Simulation summary

compound	system	method	remark	NQCC C_Q for ¹⁷O [MHz]
InGaZnO$_4$ in the amorphous state	O atom (bonded to 1 Ga and 2 Zn; 2.90 Å from the defect) at an O vacancy holding one H (charge -1; as H on metal; the missing O was bonded to 2 Ga and 1 Zn; nearest metals Zn at 1.6 Å, Ga at 1.8 Å, Ga at 1.9 Å, Zn at 3.2 Å and In at 3.3 Å)	LAK on r²SCAN geometries	such values missed their lab check; a learned potential made the glass; it may ionize in a larger cell; metals trap two of the electrons, and in HSE06 such forms are almost never as stable as charge +1	3.59